Calculated properties

| Compound | Space group | System | Method | Remark | Calculated band gap [eV] | observed |
|---|---|---|---|---|---|---|
| O<sub>6</sub>SnTa<sub>2</sub> | C2/c, no. 15 | - | hybrid DFT (HSE06) | - | 3.01 | - |
| AgI | P63mc | - | hybrid DFT (HSE06) | - | 2.50 | AgI (cubic): band gap 2.8 eV |
| GeTe | P6<sub>3</sub>mc, no. 186 | - | hybrid DFT (HSE06) | - | 0.00 | GeTe (R3m): optical gap 0.5 eV |
| O<sub>6</sub>Tm<sub>3</sub>Y | Ibca, no. 73 | - | hybrid DFT (HSE06) | 4f levels left out | 5.60 | - |
| GaSbS4 | I-4 | - | hybrid DFT (HSE06) | - | 2.79 | - |
| CsCuGeSe3 | Fddd | - | hybrid DFT (HSE06) | - | 1.90 | - |
| Ca<sub>2</sub>O<sub>8</sub>Sn<sub>3</sub> | R-3m, no. 166 | - | DD-r2SCANH with spin-orbit coupling | - | 5.68 | - |
| Ca<sub>3</sub>Sb<sub>2</sub> | P-3m1, no. 164 | - | r2SCANh | - | 1.66 | - |
| BiRbSn | P6<sub>3</sub>mc, no. 186 | - | DFT (r2SCAN) | - | 0.16 | - |
| Heusler Ru<sub>2</sub>SnTi | Fm-3m, no. 225 | start: HSE06 | G₀W₀@HSE06 with spin-orbit coupling | - | 0.41 | - |
| cubic O<sub>7</sub>V<sub>2</sub>Zr | Pa-3, no. 205 | - | DD-r2SCANH with spin-orbit coupling | - | 5.17 | optical gap 2.05 eV (ceramic, 298 K, UV-vis absorption) |
| Fe<sub>2</sub>H<sub>12</sub>Li<sub>2</sub>LuY | P-4m2, no. 115 | - | DFT (r2SCAN) | - | 2.15 | - |